Calculated properties

interstitial H near the Si3N4/Al0.25Ga0.75N interfaces on both polar faces, 1.4 Å into the amorphous Si3N4 from interface 1, the metal face, (0001), of Al0.25Ga0.75N against Si3N4, bonded to 1 N at charge +1, bonded to 1 Si at charge -1 by hybrid DFT (HSE06) (remark: one site in one model; a metastable level; the defect moves or rebonds away from this site; the H stays a proton, with its electrons on the stack's own atoms; this method missed its lab check) -> E_t − E_v (0/-1), Al0.25Ga0.75N 2.22 eV, trap depth below the Al0.25Ga0.75N conduction band edge, 0/-1 transition 1.50 eV, Fermi level above the amorphous Si3N4 VBM at which charge states 0 and -1 have equal formation energy 1.55 eV, separation between the amorphous Si3N4 conduction-band edge and the 0/-1 trap level, E_C − E_t 2.90 eV